DFT results

the product complex of the gas-phase ligand exchange SiCl3CH2CH3 + Zn(C2H5)2 → SiCl2(CH2CH3)2 + Zn(C2H5)Cl, singlet
functional: ωB97M-V//ωB97X-D3(BJ)
remark: not checked against measurements
enthalpy at 298 K relative to the separated reactants: -114.6 kJ/mol

the reactant complex of the gas-phase ligand exchange Ta(CH3O)5 + Zn(C2H5)2 → Ta(C2H5)(CH3O)4 + Zn(C2H5)(CH3O), singlet
functional: PBE0-D3(BJ)//ωB97X-D3(BJ)
remark: not checked against measurements
enthalpy at 298 K relative to the separated reactants: -43.9 kJ/mol

reactant adduct in the vapor-phase ligand-exchange step PtF$_{6}$ + SiH$_{2}$Cl$_{2}$ → PtClF$_{5}$ + SiH$_{2}$ClF, S = 1
functional: r2SCAN-D4//ωB97X-D3(BJ)
remark: not checked against measurements; strong spin-orbit coupling is left out
enthalpy at 298 K relative to the separated reactants: -41.6 kJ/mol

the product complex of the gas-phase reaction Al(CH3CH(CH3)O)(CH3)2 + SiCl(OSiH3)3 → Al(CH3CH(CH3)O)(CH3)Cl + Si(CH3)(OSiH3)3, singlet; second reactant: a molecular model of a chloride; surface modeled: silica
functional: r2SCAN-D4//ωB97X-D3(BJ)
remark: not checked against measurements
enthalpy at 298 K relative to the separated reactants: -184.3 kJ/mol

reactant adduct in the vapor-phase ligand-exchange step Hf(CH$_{3}$)$_{2}$I$_{2}$ + Al(CH$_{3}$)$_{3}$ → Hf(CH$_{3}$)$_{3}$I + Al(CH$_{3}$)$_{2}$I, multiplicity: singlet
functional: PW6B95-D3(BJ)//ωB97X-D3(BJ)
remark: not checked against measurements
enthalpy at 298 K relative to the separated reactants: -82.9 kJ/mol

reactant complex of the gas-phase oxidative addition Ru(CH3)Cp(CO) + CH3CH2I → Ru(C2H5)(CH3)CpI(CO), multiplicity: singlet
functional: r2SCAN-D4//ωB97X-D3(BJ)
remark: not checked against measurements
enthalpy at 298 K relative to the separated reactants: -91.5 kJ/mol

the reactant complex of the gas-phase abstraction Al(CH3)2Cl + F → Al(CH2)(CH3)Cl + HF, doublet
functional: PW6B95-D3(BJ)//ωB97X-D3(BJ)
remark: not checked against measurements
enthalpy at 298 K relative to the separated reactants: -344.5 kJ/mol

product complex of the gas-phase abstraction Ni(tmeda)Cl2 + NH2 → Ni(CH3N(CH3)CH2CHN(CH3)CH3)Cl2 + NH3, doublet; tmeda: tetramethylethylenediamine
functional: r2SCAN-D4//ωB97X-D3(BJ)
remark: not checked against measurements; spin-contaminated
enthalpy at 298 K relative to the separated reactants: -152.8 kJ/mol